Computed values

According to BEEF-vdW, a neutral As interstitial in AuAsTe (P-1) (30-atom cell, from the pure elements) (remark: doubtful: it includes the strain energy of another functional's geometry) has a formation energy of 1.66 eV. According to HSE06, a neutral Nb vacancy (site 1 of 2) in Nb4GeC2Sb (P-6m2) (32-atom cell, from the pure elements) (remark: doubtful: it includes the strain energy of another functional's geometry) has a formation energy of 2.87 eV. At the GGA-PBEsol level, a neutral S vacancy (site 2 of 2) in Cd6S2SeTe3 (P3m1) (36-atom cell, from the pure elements) shows a formation energy of 2.63 eV. At the r2SCAN+D3(BJ) level, a neutral Se-on-Mo antisite (next to 6 S) in Mo2V2S5Se3 (Pm) (24-atom cell, from the pure elements) shows a formation energy of 5.21 eV. At the GGA-PBEsol level, a neutral vacant Mg site (Va_Mg) (14-fold site) in CaMg8Al4 (C2/m) (26-atom supercell, referenced to the pure elements) shows a formation energy of 1.03 eV. According to GGA-PBEsol, a neutral vacant Ge site (Va_Ge) (site 1 of 11) in ordered Sn0.25Ge0.6875Si0.0625 (P3m1) (48-atom supercell, referenced to the pure elements) has a formation energy of 2.30 eV. According to r²SCAN, neutral antisite P on the Mo sublattice (P_Mo) (site 3 of 4) in TaWMo4P6 (P1) (36-atom supercell, referenced to the pure elements) has a formation energy of 3.92 eV. At the r²SCAN level, a neutral Cs interstitial (Cs_i) in Cs2NaVI6 (P-3m1) (30-atom supercell, referenced to the pure elements) (remark: doubtful: the cells may be in different spin or electronic states, so their differences needn't come from the stated change) shows a formation energy of -2.27 eV. At the r2SCAN+SOC level, a neutral vacant C site (Va_C) (next to 5 Hf and 1 Ta) in Hf5Ta2C7 (P-1) (28-atom supercell, referenced to the pure elements) (remark: doubtful: it includes the strain energy of another functional's geometry) shows a formation energy of 1.58 eV. At the r²SCAN level, a neutral Se interstitial in Cd5ZnSe6 (P3m1) (36-atom cell, from the pure elements) shows a formation energy of 0.97 eV. At the PET-OMat-S (machine-learned potential) level, a neutral H interstitial (H_i) in Ba2SeH2 (P-3m1) (30-atom supercell, referenced to the pure elements) shows a formation energy of 0.63 eV. At the LDA level, a neutral Ga vacancy (site 2 of 3) in Ga3AlN4 (R3m) (32-atom cell, from the pure elements) (remark: doubtful: it includes the strain energy of another functional's geometry) shows a formation energy of 8.17 eV. According to HSE06, a neutral vacant Sc site (Va_Sc) (site 2 of 2) in Sc2Ru4GaAl (P4/mmm) (32-atom supercell, referenced to the pure elements) (remark: doubtful: it includes the strain energy of another functional's geometry) has a formation energy of 2.11 eV. At the GGA-PBEsol level, a neutral vacant Sn site (Va_Sn) (site 1 of 3) in Ca2RhPt3Sn4 (P-4m2) (30-atom supercell, referenced to the pure elements) shows a formation energy of 1.79 eV. At the GGA-PBEsol level, neutral antisite Zn on the Ga sublattice (Zn_Ga) (site 2 of 3) in Ca2Zn3Ga4Al (P-4m2) (40-atom supercell, referenced to the pure elements) shows a formation energy of 0.23 eV. At the HSE06 level, a neutral Sb interstitial in Sn3Sb4 (P-43m) (28-atom cell, Sb-rich) (remark: doubtful: it includes the strain energy of another functional's geometry) shows a formation energy of 2.20 eV. At the PET-OMat-S (machine-learned potential) level, a neutral N interstitial in Hf2InN (R3m) (28-atom cell, from the pure elements) shows a formation energy of -0.22 eV. According to PET-OMat-S (machine-learned potential), neutral antisite Cu on the Co sublattice (Cu_Co) in Nb2Co3Cu (R-3m) (24-atom supercell, referenced to the pure elements) has a formation energy of 0.41 eV. At the GGA-PBEsol level, a neutral vacant Ba site (Va_Ba) (site 1 of 2) in Ba2AgCu (R3m) (28-atom supercell, referenced to the pure elements) shows a formation energy of 1.93 eV. At the r2SCAN+D3(BJ) level, neutral antisite Se on the S sublattice (Se_S) (site 2 of 7) in HfSn3S7Se (Cm) (24-atom supercell, referenced to the pure elements) shows a formation energy of 0.32 eV. At the PET-OMat-S (machine-learned potential) level, a neutral vacant Zn site (Va_Zn) in Ti3Zn2N (P4132) (24-atom supercell, referenced to the pure elements) shows a formation energy of 2.13 eV. At the HSE06 level, a neutral B-on-Se antisite (5-fold site) in Hf3BSe3 (P21/m) (28-atom cell, from the pure elements) (remark: doubtful: it includes the strain energy of another functional's geometry) shows a formation energy of 4.67 eV. According to HSE06, a neutral V vacancy in VB (Pnma) (32-atom cell, V-rich) (remark: doubtful: it includes the strain energy of another functional's geometry) has a formation energy of 5.65 eV. According to BLYP, neutral antisite Pt on the Ag sublattice (Pt_Ag) (8-fold site) in Ag3PtF7 (Cm) (33-atom supercell, referenced to the pure elements) (remark: doubtful: it includes the strain energy of another functional's geometry) has a formation energy of 2.74 eV. According to PET-MAD-S 1.6 (machine-learned potential), a neutral vacant Hf site (Va_Hf) (site 2 of 3) in Hf3Nb4C2N5 (Cm) (42-atom supercell, referenced to the pure elements) has a formation energy of 3.10 eV. According to GGA-PBEsol, a neutral Hf vacancy in HfZrGe2As2 (P4mm) (24-atom cell, from the pure elements) has a formation energy of 4.98 eV. At the GGA-PBEsol level, a neutral vacant Tl site (Va_Tl) in RbTlC2O6 (R-3) (40-atom supercell, referenced to the pure elements) shows a formation energy of 5.40 eV. According to HSE06, neutral antisite Sb on the Sc sublattice (Sb_Sc) (site 2 of 2) in Sc4C2SbTe (P-6m2) (32-atom supercell, referenced to the pure elements) (remark: doubtful: it includes the strain energy of another functional's geometry) has a formation energy of 3.69 eV. At the GGA-PBEsol level, a neutral Se interstitial (Se_i) in Ca4MgSe5 (R-3m) (40-atom supercell, referenced to the pure elements) shows a formation energy of 1.79 eV. At the r2SCAN+SOC level, a neutral C interstitial in NbIr7 (Fm-3m) (32-atom cell, Ir-rich) shows a formation energy of 2.11 eV. At the r2SCAN+SOC level, a neutral vacant Ti site (Va_Ti) in Ti2TaZn6 (P6/mmm) (27-atom supercell, referenced to the pure elements) shows a formation energy of 2.13 eV. According to PET-OMat-S (machine-learned potential), a neutral Pb vacancy in PbCd3S4 (Pm) (32-atom cell, from the pure elements) has a formation energy of 1.74 eV.